| formula | space group | case | method | remark | result |
|---|---|---|---|---|---|
| Fe3CoPt5Ni3 | P2/m | Al dopant on a Fe site (next to 2 Co, 4 Ni and 6 Pt), dopant: Al, 16.7% | PBE | - | density of states within about 0.4 eV of the Fermi level 0.815 states/eV per atom; spin polarisation near the Fermi level -40.98 %; net spin moment of the cell 26.36 μB; largest spin moment on one atom 3.175 μB |
| HfZr3N4 | P-1 | - | PBEsol | - | density of states within about 0.4 eV of the Fermi level 0.316 states/eV per atom |
| ordered Hf0.5Ti0.5Si | Pmn21 | Al dopant on a Si site (next to 3 Hf, 2 Si and 4 Ti), 1 out of 16 | r²SCAN+SOC | - | density of states within about 0.4 eV of the Fermi level 0.332 states/eV per atom |
| CuPt-ordered In2AsSb | R3m | Cd substituting for In (next to 1 As and 3 Sb), 1 in 14 | PBE | - | density of states within about 0.4 eV of the Fermi level 0.146 states/eV per atom |
| Ag3In | C2/m | Pb dopant on an In site, dopant: Pb, 25% | r2SCAN | - | density of states within about 0.4 eV of the Fermi level 0.278 states/eV per atom |
| Na2H | P-3m1 | - | LDA | - | density of states within about 0.4 eV of the Fermi level 0.193 states/eV per atom |
| NaAlGe | P4/nmm | neutral vacancy on the Na sublattice, 24-atom host supercell | PBE | - | density of states within about 0.4 eV of the Fermi level 0.186 states/eV per atom |
| HfTa2NbC4 | P-1 | - | PBEsol | - | density of states within about 0.4 eV of the Fermi level 0.304 states/eV per atom |
| MoB4 | Immm | Zn substituting for B, 1 in 20 | r2SCAN | - | density of states within about 0.4 eV of the Fermi level 0.142 states/eV per atom |
| B2 YZn | Pm-3m | - | PBE | - | density of states within about 0.4 eV of the Fermi level 0.918 states/eV per atom; Drude plasma energy (mean over directions) 4.152 eV; resistivity times mean free path, ρλ (mean over directions) 10.62 10⁻¹⁶ Ω m² |
| HfW2TiO8 | Cmmm | N dopant on an O site (next to 1 Hf and 2 W), 1 out of 16 | r2SCAN | doubtful: the average over energy may be far from the value at the Fermi level itself, and can even change the other way | density of states within about 0.4 eV of the Fermi level 0.367 states/eV per atom |
| W2MoCrN4 | Cm | - | PBEsol | - | density of states within about 0.4 eV of the Fermi level 0.574 states/eV per atom; spin polarisation near the Fermi level 15.24 %; largest spin moment on one atom 1.043 μB |
| WTaTe4 | P-6m2 | - | rev-vdW-DF2 | - | density of states within about 0.4 eV of the Fermi level 0.451 states/eV per atom |
| NbW3S7Se | P3m1 | Cl substituting for S (site 1 of 7), 1 in 21 | GFN1-xTB (tight binding) | doubtful: the average over energy may be far from the value at the Fermi level itself, and can even change the other way | density of states within about 0.4 eV of the Fermi level 0.240 states/eV per atom |
| NbAlN2 | P-3m1 | +2.4% biaxial strain in the (0001) plane, indexed on the ordered cell | PBE | - | density of states within about 0.4 eV of the Fermi level 0.281 states/eV per atom |
| CoAgCu2 | P3m1 | Fe dopant on a Co site, dopant: Fe, 11.1% | r2SCAN | - | density of states within about 0.4 eV of the Fermi level 0.450 states/eV per atom; spin polarisation near the Fermi level -36.49 %; net spin moment of the cell 18.01 μB; largest spin moment on one atom 3.156 μB |